First-principles data

vacuum-separated ZrO2 (101) slab containing 3 cation planes and constructed from the tetragonal structure (space group P42/nmc), both surfaces with 4 × (2 F in place of one O) per 45 Å² cell each, indexed to a 3.6 Å × 3.6 Å × 5.2 Å cell by r2SCAN on r2SCAN+rVV10 geometries (remark: not checked against measurements) → parent bulk phase energy with the monoclinic (P21/c) bulk set to zero 79.8 meV per cation
MoO2Cl2* + H* -> MoO2Cl* + HCl* step on the Si-terminated tetragonal MoSi2(112) slab by harmonic transition-state theory on RPBE//rev-vdW-DF2 (remark: the surface itself rearranges; a lower path, on which other bonds change too, may exist; only an estimate, as no saddle converged) → log10 of the backward rate constant in site⁻¹ s⁻¹ at 300 °C and unit coverages -4.4
hydrolysis of the Si-H bond of Si(GeH3)3-H (SiGe cluster model) in water, +3 explicit H2O, pure H2O, associative by r2SCAN-D4/SMD//B3LYP-D4 (remark: this method missed its lab check; in ωB97M-V/SMD it lies below a neighboring minimum, so is no barrier from that side) → first transition-state Gibbs energy referenced to infinitely separated reactants (silicon–oxygen bond formation and 2 hydrogen transfers, 25 °C) 101.1 kJ mol⁻¹
the gas-phase reaction Hf(nBu)Cl3 → HfCl3 + nBu by a collision-limit estimate on PBE0-D3(BJ) (remark: not checked against measurements) → log₁₀ of the upper-bound high-pressure-limit rate coefficient in s⁻¹ at 200 °C -13.4, log₁₀ of the upper-bound high-pressure-limit rate coefficient in s⁻¹ at 300 °C -7.6, log₁₀ of the upper-bound high-pressure-limit rate coefficient in s⁻¹ at 400 °C -3.6
insertion SiH4(g) + SiH2(g) → Si2H6(g) by ωB97M-V//ωB97X-D3(BJ) → reaction enthalpy ΔHr (298 K) -217.9 kJ mol⁻¹, free enthalpy of reaction ΔrG at 100 °C and 1 bar -165.9 kJ mol⁻¹, free enthalpy of reaction ΔrG at 200 °C and 1 bar -152.1 kJ mol⁻¹, free enthalpy of reaction ΔrG at 300 °C and 1 bar -138.4 kJ mol⁻¹, free enthalpy of reaction ΔrG at 400 °C and 1 bar -124.9 kJ mol⁻¹
corundum (aluminum oxide), lithium substituting for aluminum (LiAl), most stable geometry for each charge state by DFT (r2SCAN) (remark: not checked against measurements) → P_min (q = 0), lowest principal value of the elastic dipole tensor Pij (P > 0 for expansion) -2.6 eV, median of the three elastic dipole tensor eigenvalues for the defect with charge 0 (positive when the crystal tends to expand) 7.2 eV, highest principal component of the elastic dipole tensor, P_max (charge state 0, positive for expansion of the host) 13.8 eV
a-HfO2 slab with 6.7 surface OH per nm², reaction C4H9S* → C4H8 + S* + H* at a full inhibitor layer of butanethiol (bound by BuSH + OH* → C4H9S* + H2O; 3.3 per nm²), in-plane cell area 1.19 nm² by transition-state theory on ωB97M-V//r2SCAN+rVV10 (remark: r2SCAN+rVV10 missed its lab check on layers' densities and losses; one patch of a glass that a learned potential made; with estimated vibrations) → base-10 logarithm of the forward rate constant in s⁻¹ at 250 °C -9.7
Ni + Ga system (two neutral atoms in free space), lowest-energy state found, with respect to the isolated atoms by scalar-relativistic MP2 (remark: not checked against measurements; far from CCSD(T), as second order isn't enough) → interaction energy at a separation of 1.4 Å 9.482 eV, interaction energy at a separation of 1.5 Å 4.024 eV, interaction energy at a separation of 1.6 Å 0.587 eV, interaction energy at a separation of 1.8 Å -2.796 eV, interaction energy at a separation of 2 Å -3.774 eV